First-principles data

Task: estimate the HSE06 on r²SCAN geometries result for an O atom (of a hydroxyl; neighbours Ga at 1.94 Å (which has 5 O), Zn at 2.25 Å (5 O), In at 2.39 Å (5 O); H at 0.969 Å; 0.97 Å from the defect) at an O vacancy holding two H (charge +2; as one H on metal and a hydroxyl; the missing O was bonded to 3 In and 1 Zn; nearest metals In at 2.0 Å, In at 2.3 Å, In at 2.4 Å, Zn at 2.4 Å and Zn at 3.0 Å) in glassy InGaZnO4 (remark: such values missed their lab check; a learned potential made the glass).
Answer: ¹⁷O quadrupole coupling C_Q (eQV_zz/h) -6.56 MHz and EFG tensor asymmetry 0.79

Task: estimate the LAK on r²SCAN geometries result for an O atom (bonded to 3 In; 3.55 Å from the defect) at an O vacancy holding one H (charge -1; as H on metal; the missing O was bonded to 3 In; nearest metals In at 2.1 Å, In at 2.2 Å, In at 2.4 Å, Ga at 2.9 Å and In at 3.5 Å) in amorphous In-Ga-Zn oxide (In:Ga:Zn = 10:1:1) (remark: such values missed their lab check; a learned potential made the glass; it may ionize in a larger cell; metals trap two of the electrons, and in HSE06 such forms are almost never as stable as charge +1; includes a lasting rearrangement of the glass).
Answer: ¹⁷O quadrupole coupling C_Q (eQV_zz/h) 4.70 MHz

Q: What does LAK on r²SCAN geometries give for an O atom (bonded to 4 In at 2.10 to 2.43 Å) in amorphous In-Ga mixed oxide with a molar In-to-Ga ratio of 2:1 (defect-free, quenched sample 1) (remark: such values missed their lab check; a learned potential made the glass)?
A: The ¹⁷O quadrupole coupling C_Q (eQV_zz/h) is 2.30 MHz.

Task: estimate the HSE06 on r²SCAN geometries result for an O atom (bonded to 1 In and 2 Ga; 2.62 Å from the defect) at an O vacancy holding one H (charge +1; as H on metal; the missing O was bonded to 2 In and 2 Ga; nearest metals In at 2.0 Å, Ga at 2.3 Å, In at 2.3 Å, Ga at 2.4 Å and In at 2.9 Å) in amorphous In-Ga-Zn oxide (In:Ga:Zn = 3:2:1) (remark: such values missed their lab check; a learned potential made the glass).
Answer: ¹⁷O quadrupole coupling C_Q (eQV_zz/h) 4.02 MHz

Q: What does HSE06 on r²SCAN geometries give for an O atom (bonded to 2 Ga and 1 Zn at 1.82 to 2.07 Å) in amorphous multicomponent oxide with In, Ga and Zn cations in a mole ratio of 1:2:1 (defect-free, quenched sample 1) (remark: such values missed their lab check; a learned potential made the glass)?
A: The ¹⁷O quadrupole coupling C_Q (eQV_zz/h) is 5.76 MHz.

Task: estimate the LAK on r²SCAN geometries result for an O atom (bonded to 2 In and 1 Ga; 2.68 Å from the defect) at interstitial H (charge -1; as a hydroxyl; nearest metals Ga at 2.4 Å, Ga at 2.5 Å, In at 2.7 Å, In at 2.7 Å and Ga at 2.7 Å) in amorphous In-Ga mixed oxide with a molar In-to-Ga ratio of 1:1 (remark: such values missed their lab check; a learned potential made the glass; metals trap two of the electrons, and in HSE06 such forms are almost never as stable as charge +1; includes a lasting rearrangement of the glass).
Answer: ¹⁷O quadrupole coupling C_Q (eQV_zz/h) 4.10 MHz

Q: What does DFT (r2SCAN) give for an O atom (bonded to 2 In and 1 Ga; 2.65 Å from the defect) at interstitial H (charge -1; as H on metal; nearest metals Zn at 1.6 Å, In at 2.1 Å, Ga at 2.7 Å, Zn at 2.8 Å and In at 3.2 Å) in amorphous multicomponent oxide with In, Ga and Zn cations in a mole ratio of 2:1:1 (remark: such values missed their lab check; a learned potential made the glass; usually not the lowest form at this charge)?
A: The ¹⁷O quadrupole coupling C_Q (eQV_zz/h) is 3.84 MHz and the EFG tensor asymmetry is 0.83.

Q: What does LAK on r²SCAN geometries give for an O atom (bonded to 2 In and 1 Ga; 2.56 Å from the defect) at an O vacancy (charge +2; the missing O was bonded to 2 In and 2 Ga; nearest metals Ga at 2.3 Å, In at 2.3 Å, Ga at 2.6 Å, In at 2.6 Å and In at 3.4 Å) in amorphous multicomponent oxide with In, Ga and Zn cations in a mole ratio of 4:2:3 (remark: such values missed their lab check; a learned potential made the glass)?
A: The ¹⁷O quadrupole coupling C_Q (eQV_zz/h) is 4.64 MHz.

Q: What does DFT (r2SCAN) give for an O atom (bonded to 3 In and 1 Zn at 2.06 to 2.17 Å) in amorphous In-Ga-Zn oxide (In:Ga:Zn = 3:1:2) (defect-free, quenched sample 6) (remark: such values missed their lab check; a learned potential made the glass)?
A: The ¹⁷O quadrupole coupling C_Q (eQV_zz/h) is 1.24 MHz and the EFG tensor asymmetry is 0.85.